Calculated properties

rhombohedral In₂Se₂Te [R3m, no. 160]
functional: r²SCAN with spin-orbit coupling
E_inv (r2SCAN, negative for inverted bands): -0.18 eV